| Formula | System | Functional | Remark | Isotropic hyperfine coupling A_iso of the ⁷³Ge nucleus [MHz] | ⁷³Ge dipolar hyperfine constant T (A∥ = a_iso + 2T) [MHz] |
|---|---|---|---|---|---|
| diamond-cubic germanium | complex of substitutional Si and substitutional S, at the measured lattice, charge +1, spin 1/2, about Cs symmetry, nucleus: Ge with 4 Ge at 2.44 to 2.45 Å, 6.09 Å from the atom with the most spin | HSE06 hybrid DFT | the isotropic part lacks core polarization | -11.7 | -1.22 |
| hexagonal germanium oxide | Y dopant on a Ge site, charge +1, spin 1, about C1 symmetry, nucleus: Ge with 4 O at 1.72 to 1.81 Å, 4.04 Å from the atom with the most spin | DD-PBE0 on HSE06 geometries | a lower, rearranged state exists; the ground state is unsure; the isotropic part lacks core polarization | 9.45 | 0.26 |